Calculated properties

compound, system, method, remark, E_des(etch product) [eV]
F-terminated m-HfO2(-111) (18.3 F nm⁻²), "reaction Hf(OH)2* + 2 F* → Hf vacancy + HfF2(OH)2(g) at a top Hf atom (originally bonded to 6 F; already out on the surface, 6.3 Å from its lattice site), rebuilt surface, 1.31 nm² simulation cell", HSE06-D3(BJ)//r²SCAN+rVV10, "not checked against measurements; the surface has many rebuilt forms, and lower ones may exist; the surface is metastable, as it has a lower form", 2.96
α-AlF3(01-12) with one extra AlF3 formula unit, "reaction Al(tfac)* + 2 F* → AlF2(tfac)(g) (tfac = trifluoroacetylacetonate) at the added Al atom (originally bonded to 5 F), 1.92 nm² slab cell", HSE06-D3(BJ)//r²SCAN+rVV10, not checked against measurements; a state may be metastable, 2.58
"fluorinated α-Al2O3(0001), with 10.2 F per nm²", "reaction Al(dmae)* + 2 F* → Al vacancy + AlF2(dmae)(g) (dmae = 2-dimethylaminoethoxide) at a top Al atom (originally bonded to 3 F and 3 O), in a rebuilt form of the surface, 1.37 nm² cell", ωB97M-V//r²SCAN+rVV10, "not checked against measurements; the surface has many rebuilt forms, and lower ones may exist", 6.12